Crystal & Case & Functional & Remark & Result \\
\hline
gaseous Bi(vinyl) & name: vinylbismuth & PBE0-D3(BJ)//ωB97X-D3(BJ) & not checked against measurements & vertical ionization energy 7.48 eV; adiabatic ionization energy 7.47 eV; vertical electron affinity 1.10 eV; adiabatic electron affinity 1.17 eV; anion vertical detachment energy 1.16 eV \\
gaseous TiFCl3 & name: trichlorofluorotitanium & B2GP-PLYP-D3(BJ)//ωB97X-D3(BJ) & - & vertical ionization energy 11.83 eV \\
gaseous SrMe & name: methylstrontium & ωB97M-V//ωB97X-D3(BJ) & not checked against measurements & vertical ionization energy 5.07 eV; adiabatic ionization energy 5.06 eV; vertical electron affinity 0.84 eV; adiabatic electron affinity 0.89 eV; anion vertical detachment energy 0.88 eV \\
gaseous Si(SiH3)F3 & name: trifluoro(silyl)silane & r2SCAN-D4//ωB97X-D3(BJ) & this method's mean absolute error is over its lab check's limit & vertical ionization energy 11.46 eV \\
gaseous Ge(O)Me2 & name: dimethyloxogermanium & PBE0-D3(BJ)//ωB97X-D3(BJ) & not checked against measurements & vertical ionization energy 8.97 eV; adiabatic ionization energy 8.65 eV; adiabatic electron affinity 0.70 eV; anion vertical detachment energy 1.61 eV \\
gaseous Fe(acac)2 & name: bis(acetylacetonato)iron & r2SCAN-D4//ωB97X-D3(BJ) & not checked against measurements & vertical ionization energy 6.72 eV; adiabatic ionization energy 6.36 eV; adiabatic electron affinity 0.29 eV \\
gaseous NbO(NH2)3 & name: triamidooxoniobium & CCSD(T)//ωB97X-D3(BJ) & not checked against measurements; a structure keeps a stray imaginary mode & vertical ionization energy 8.87 eV; adiabatic ionization energy 8.76 eV; adiabatic electron affinity 0.08 eV \\
gaseous AsF2Br & name: bromodifluoroarsine & PBE0-D3(BJ)//ωB97X-D3(BJ) & - & vertical ionization energy 11.08 eV \\
gaseous Rh(NH2)(OAc)2 & name: bis(acetato)(amido)rhodium & PBE0-D3(BJ)//ωB97X-D3(BJ) & not checked against measurements & vertical ionization energy 8.21 eV; adiabatic ionization energy 7.68 eV; vertical electron affinity 0.95 eV; adiabatic electron affinity (the anion is rearranged) 2.11 eV; anion vertical detachment energy (the anion is rearranged) 3.12 eV \\
gaseous MoCl2Br2 & name: dibromodichloromolybdenum & ωB97M-V//ωB97X-D3(BJ) & not checked against measurements & vertical ionization energy 8.92 eV; adiabatic ionization energy 8.78 eV; vertical electron affinity 2.22 eV; adiabatic electron affinity 3.01 eV; anion vertical detachment energy 3.68 eV \\
gaseous ZrCl3Br & name: bromotrichlorozirconium & ωB97M-V//ωB97X-D3(BJ) & - & vertical ionization energy 11.24 eV \\
gaseous Zn(OAc) & name: (acetato)zinc & PBE0-D3(BJ)//ωB97X-D3(BJ) & not checked against measurements & vertical ionization energy 8.21 eV; adiabatic ionization energy 8.00 eV; vertical electron affinity 1.26 eV; adiabatic electron affinity (the anion is rearranged) 1.74 eV; anion vertical detachment energy (the anion is rearranged) 2.43 eV \\
gaseous AlF3 & name: aluminium trifluoride & ωB97M-V//ωB97X-D3(BJ) & unsure, as CCSD(T) disagrees; may be wrong, to judge by measurements & vertical ionization energy 14.85 eV \\
gaseous ClO & name: chlorine monoxide & CCSD(T)//ωB97X-D3(BJ) & not checked against measurements & vertical ionization energy 10.92 eV; vertical electron affinity 2.07 eV; anion vertical detachment energy 2.35 eV \\
gaseous Al(iBu)Cl2 & name: dichloro(isobutyl)aluminium & PBE0-D3(BJ)//ωB97X-D3(BJ) & - & vertical ionization energy 9.97 eV; adiabatic ionization energy 9.07 eV \\
gaseous InMe2Et & name: ethyldimethylindium & PBE0-D3(BJ)//ωB97X-D3(BJ) & not checked against measurements & vertical ionization energy 8.41 eV; adiabatic ionization energy 7.43 eV; adiabatic electron affinity 0.27 eV; anion vertical detachment energy 0.99 eV \\